First-principles data

[rev-vdW-DF2] HCHO on F-precovered Mo(110) (10.7 F/nm²), in-plane cell area 1.12 nm² (remark: the layer rearranges into a higher form than its reference, and a lower one may exist; the layer has a lower arrangement that the search missed): shortest C-Mo distance (adsorbate C, surface Mo) = 2.31 Å, shortest H-Mo distance (adsorbate H, surface Mo) = 2.05 Å, shortest O-Mo distance (adsorbate O, surface Mo) = 2.08 Å, longest C-H bond length in the adsorbate = 1.16 Å, internal C-O bond length of the adsorbate = 1.42 Å